Formula & Symmetry & expt. & Method & Heat of formation [eV/atom] \\
\hline
Na$_4$Cu$_6$Cd$_2$As$_4$S$_{13}$ & I$\bar{4}$2m & - & HSE06 hybrid DFT & -0.55 \\
Li$_3$NbSe$_4$ & Pmn2$_1$ & - & r²SCAN+rVV10 & -1.14 \\
Ba$_2$Ag(PO$_4$)$_2$ & C2/m & - & r2SCAN meta-GGA & -2.59 \\
Ba$_2$LuHfHO$_5$ & P4/mmm & - & r2SCAN meta-GGA & -3.15 \\
LaB$_3$C$_3$ clathrate & - & - & r2SCAN meta-GGA & -0.13 \\
Zn$_5$S$_3$F$_4$ & C222$_1$ & - & r²SCAN+rVV10 & -1.74 \\
Ba$_3$Ca$_2$As$_2$Te$_2$ & R$\bar{3}$m & - & r²SCAN+rVV10 & -1.72 \\
grossular (Ca$_3$Al$_2$Si$_3$O$_{12}$) & - & formation enthalpy = -6646.2 kJ/mol, or -3.4442 eV/atom (grossular, 298 K) & r2SCAN meta-GGA & -3.32 \\
CsScO$_2$ & C2/c & - & r²SCAN+rVV10 & -2.77 \\
Be$_2$GaPN$_4$ & I$\bar{4}$ & - & r2SCAN meta-GGA & -1.01 \\
V$_2$O$_5$ & P2$_1$2$_1$2$_1$ & V2O5 (orthorhombic, Pmmn): formation enthalpy = -1551 kJ/mol (298 K) & r²SCAN+U & -2.26 \\
HgBeSiO$_4$ & I$\bar{4}$ & - & r2SCAN meta-GGA & -2.24 \\